First-principles data

[MACE-MPA-0 (machine-learned potential)] monoclinic S5Sc5Si (C2/m): volume = 19.7 Å³/atom
[r2SCAN] monoclinic Au4Bi3Sn2 (C2/m): volume = 25.1 Å³/atom